Task: estimate the PET-OMat-S (machine-learned potential) result for tetragonal Co2Al3 [I4/mmm].
Answer: C44 122.5 GPa, Poisson's ratio from the Hill-averaged bulk and shear moduli 0.297, polycrystalline longitudinal elastic wave velocity vl 6.649 km s⁻¹, vt (polycrystal) 3.571 km s⁻¹ and Debye temperature from elastic constants 512.6 K